Simulation summary

Compound	System	Method	Remark	Result
a-Si3N4 with 4.3 NH2/nm² and 4.3 NH/nm²	reaction [C5H7O2]* + HfCl4 → Cl* + [C5H7O2]HfCl3 at a full inhibitor layer of acetylacetone (enol) (bound by Hacac + NH2* → C5H7O2* + NH3; 3.4 per nm²), less one molecule per cell,, 1.16 nm² periodic slab model	optB88-vdW//r2SCAN+rVV10	not checked against measurements; an unconfirmed saddle; its edge-sharing tetrahedra may be unusually reactive; one patch of a glass that a learned potential made; the slab has a lower form	transition-state energy (relative to the separated reactants) 0.38 eV; activation barrier (from the adsorbed state) 1.94 eV
clean (110) facet of W	reaction [C2H3O2]* + HfCp(NMe2)3 → NMe2* + [C2H3O2]Hf(C5H5)(NMe2)2* (HfCp(NMe2)3 = (cyclopentadienyl)tris(dimethylamido)hafnium) at a full inhibitor layer of acetic acid (bound by AcOH → C2H3O2* + ½ H2; 7.4 per nm²), 1.48 nm² periodic slab model	optB88-vdW//r2SCAN+rVV10	not checked against measurements; from a constrained structure, not a true saddle	transition-state energy (relative to the separated reactants) 7.48 eV; activation barrier (from the adsorbed state) 8.27 eV
amorphous Al2O3 surface bearing 7.2 OH groups per nm²	reaction [C4H9O3P]H* + MoCl5 → [C4H9O3P]MoCl4* + HCl at a full inhibitor layer of butylphosphonic acid (bound by BuPO3H2 + OH* → PC4H10O3* + H2O; 5.4 per nm²), 1.11 nm² periodic slab model	rev-vdW-DF2//r2SCAN+rVV10	not checked against measurements; from a constrained structure, not a true saddle; one patch of a glass that a learned potential made; the reference layer relaxed to a lower form; the slab has a lower form; the true top may be higher	transition-state energy (relative to the separated reactants) 1.22 eV; activation barrier (from the adsorbed state) 1.68 eV
α-quartz SiO2(0001) with a geminal silanol density of 9.7 nm⁻²	etch step (*O)SiCl3 + HCl(g) + H2O(g) → *OH + H2O(g) + SiCl4(g) (HCl breaking the last Si-O back bond, with H2O as the proton's relay; once the site has reacted with 1 HCl), lateral cell size: 1.44 nm²	rev-vdW-DF2//r2SCAN+rVV10	r2SCAN+rVV10 missed its lab check on barriers	transition-state energy (relative to the separated reactants) 0.24 eV; reverse barrier (from an intermediate) 1.68 eV; overall barrier (largest rise from any state to a later one, desorption included) 1.36 eV